formula  space group  system  theory  remark  ⁹¹Zr isotropic hyperfine coupling constant [MHz]
monoclinic zirconium dioxide  P2$_{1}$/c, #14  (F$_\text{i}$–Nb$_\text{Zr}$) defect complex, charge +1, spin 1/2, about C1 symmetry, nucleus: Zr with 7 O at 2.07 to 2.29 Å and 1 F at 2.25 Å, 2.22 Å from the atom with the most spin  r2SCAN on HSE06 geometries  a lower, rearranged state exists; the isotropic part is numerically unsure by about 3 MHz; the isotropic part lacks core polarization; in a test radical the isotropic part was over 25% off the all-electron value  3.33